Computed values

Q: What does HSE06 give for ordered MgS0.25Se0.75 [Pm-3m, #221] (+1.6% [110] uniaxial strain)?
A: The calculated band-gap energy is 2.67 eV.

Q: What does HSE12s give for CuIn3N2S2 [P-4m2, #115]?
A: The calculated band-gap energy is 0.18 eV.

Task: estimate the RS-DDH result for CdCN2 [C2/m, #12].
Answer: calculated band-gap energy 4.12 eV

Task: estimate the HSE06 result for Sc2In2AlN5 [R-3m, #166].
Answer: calculated band-gap energy 2.59 eV